the (001) TaNb2W8 surface (No. 12) (20.6 Å thick film) was studied in PBEsol, where its mean density of states in a window of roughly ±0.2 eV centred on EF equals 0.626 states/eV per atom.